Computed values

| Formula | Space group | System | Functional | Remark | Result |
|---|---|---|---|---|---|
| TaNbNi2Al4 | Cm | (010) surface, 9.4 Å film | rev-vdW-DF2 | - | near-Fermi-level density of states (DOS, window half-width ≈ 0.2 eV) 0.750 states/eV per atom |
| MoVC$_2$ | - | film, in (10-10) orientation,, approx. thickness 10 Å, Si instead of the outermost C | HISS | - | near-Fermi-level density of states (DOS, window half-width ≈ 0.2 eV) 0.549 states/eV per atom |
| LaNi$_2$GeSb | P4/nmm | (110) slab, slab thickness = 4.3 Å | TM | - | near-Fermi-level density of states (DOS, window half-width ≈ 0.2 eV) 0.775 states/eV per atom |
| CaZn$_2$GaAl | I-4m2 | - | r2SCAN | - | near-Fermi-level density of states (DOS, window half-width ≈ 0.2 eV) 0.323 states/eV per atom |
| La$_3$Y$_2$ | R-3m | (10-11) slab, slab thickness = 9.3 Å | r²SCAN+SOC | - | near-Fermi-level density of states (DOS, window half-width ≈ 0.2 eV) 1.634 states/eV per atom |
| copper germanium telluride | - | film, in (010) orientation,, film thickness ~13 Å | vdW-DF-C09 | - | near-Fermi-level density of states (DOS, window half-width ≈ 0.2 eV) 0.164 states/eV per atom |
| MoRhP | Pnma | (010) slab, slab thickness = 7.8 Å | r²SCAN+rVV10 | - | near-Fermi-level density of states (DOS, window half-width ≈ 0.2 eV) 0.920 states/eV per atom |
| Sc$_2$Zr$_2$Ag | I4/mmm | (110) slab, slab thickness = 6.7 Å | LDA | - | near-Fermi-level density of states (DOS, window half-width ≈ 0.2 eV) 1.308 states/eV per atom |
| Ta$_4$Ru$_5$Zn | P4/mmm | (110) slab, slab thickness = 8.9 Å | HSE12 | doubtful | near-Fermi-level density of states (DOS, window half-width ≈ 0.2 eV) 0.341 states/eV per atom |
| ordered LaP$_{0.8}$Sb$_{0.2}$ | C2/m | (100) slab, slab thickness = 6.2 Å | r²SCAN+SOC | - | near-Fermi-level density of states (DOS, window half-width ≈ 0.2 eV) 0.395 states/eV per atom |
| Pt$_2$NiCuAl$_6$ | Cm | (010) slab, slab thickness = 8.3 Å | PBEsol | doubtful | near-Fermi-level density of states (DOS, window half-width ≈ 0.2 eV) 0.388 states/eV per atom |
| Ba$_6$Mg$_2$In | Fmmm | (100) slab, slab thickness = 6.1 Å | HSE06 | - | near-Fermi-level density of states (DOS, window half-width ≈ 0.2 eV) 0.830 states/eV per atom |
| Au$_2$SnSb | R3m | (11-20) slab, slab thickness = 10.3 Å | PBEsol | doubtful | near-Fermi-level density of states (DOS, window half-width ≈ 0.2 eV) 0.390 states/eV per atom |
| VCu2 | I4/mmm | - | r²SCAN+D3(BJ)-ATM | - | near-Fermi-level density of states (DOS, window half-width ≈ 0.2 eV) 0.791 states/eV per atom; avg. Fermi velocity v$_F$ 4.204 10⁵ m/s |
| PdAu$_2$Zn$_6$ | C2/m | (100) slab, slab thickness = 8.3 Å | HSE06 | doubtful | near-Fermi-level density of states (DOS, window half-width ≈ 0.2 eV) 0.297 states/eV per atom |
| Fe2Al | I41/amd | (001) surface, 5.6 Å film | HSE06 | - | near-Fermi-level density of states (DOS, window half-width ≈ 0.2 eV) 0.395 states/eV per atom; spin polarization near E$_F$ -10.72 %; largest on-site spin moment 2.971 Bohr magnetons |
| MgZrNi$_2$ | Amm2 | (010) slab, slab thickness = 10.1 Å | r2SCAN | - | near-Fermi-level density of states (DOS, window half-width ≈ 0.2 eV) 0.729 states/eV per atom |
| TiIr$_2$ | Cmmm | (010) slab, slab thickness = 5.9 Å | r2SCAN | - | near-Fermi-level density of states (DOS, window half-width ≈ 0.2 eV) 0.983 states/eV per atom |
| MoReS$_4$ | C2/m | isolated sheet, thickness of 2 layers | r²SCAN+D3(BJ) | - | near-Fermi-level density of states (DOS, window half-width ≈ 0.2 eV) 0.433 states/eV per atom |
| AuAl | Pnma | (100) surface, 9.3 Å film | rVV10 | doubtful | near-Fermi-level density of states (DOS, window half-width ≈ 0.2 eV) 0.470 states/eV per atom |
| PdAg | P-6m2 | - | optB88-vdW | - | near-Fermi-level density of states (DOS, window half-width ≈ 0.2 eV) 0.472 states/eV per atom; avg. Fermi velocity v$_F$ 6.504 10⁵ m/s |
| TbAg₂Si₂ | No. 139 | (100) slab, 4.1 Å thin film | r2SCAN | - | near-Fermi-level density of states (DOS, window half-width ≈ 0.2 eV) 0.849 states/eV per atom; spin polarization near E$_F$ -66.22 %; largest on-site spin moment 5.957 Bohr magnetons |
| Ti$_4$IrAu | P4/mmm | (110) slab, slab thickness = 6.4 Å | LDA | - | near-Fermi-level density of states (DOS, window half-width ≈ 0.2 eV) 1.536 states/eV per atom |
| MnFe$_2$Ni$_3$ | C2/m | (100) slab, slab thickness = 11.1 Å | r2SCAN | - | near-Fermi-level density of states (DOS, window half-width ≈ 0.2 eV) 0.854 states/eV per atom; spin polarization near E$_F$ -65.29 %; largest on-site spin moment 3.694 Bohr magnetons |